Simulation summary

DFT (r2SCAN) run on Al-site Zn at the [001] symmetric tilt Σ5 (310) boundary in the L1₂ intermetallic Al3Sc, one solute atom per 1.06 nm² (remark: not checked against measurements) finished: segregation energy from a substitutional site in bulk Al3Sc (negative if bound) (most stable site) = -0.27 eV